Calculated properties

Task: estimate the LAK on r²SCAN geometries result for an O atom (bonded to 2 In, 1 Ga and 1 Zn at 1.86 to 2.19 Å) in underdense amorphous InGaZnO4 of density 5.24 g/cm³ (quenched structure 5, no defects) (remark: such values missed their lab check; a learned potential made the glass).
Answer: quadrupole coupling C_Q of ¹⁷O 3.06 MHz